Calculated properties

formula	system	functional	remark	reaction free energy at 25 °C [kJ/mol]
solution-phase reaction HF + GeH(GeH3)(SiH3)2 → GeF(GeH3)(SiH3)2 + H2 (solvent: water)	non-ionized species at 1 mol·L⁻¹ in pure water, solvent not modeled explicitly	ωB97M-V/C-PCM//B3LYP-D4	checked against only a few measurements	-18.7